GaAl3P2Sb2 [Cm], (010) surface, 8.2 Å film
functional: HISS
theoretical energy band gap: 1.88 eV

Sc₃Pd₇ [C2/m], (1 0 0) surface, 7.0 Å thick film
functional: DFT (PBEsol)
theoretical energy band gap: 0.00 eV